Crystal, Symmetry, System, Method, Median phonon mean free path for heat conduction [nm], Median group velocity of heat-carrying phonons [km s⁻¹], Median τ of heat-carrying phonons [ps]
ordered SrSe0.25S0.75, P4/mmm, at T = 600 K, r²SCAN+rVV10, 19, 2.5, 8.0
V2Mg3O8, Cmce, at T = 300 K, r2SCAN, 50, 4.2, 11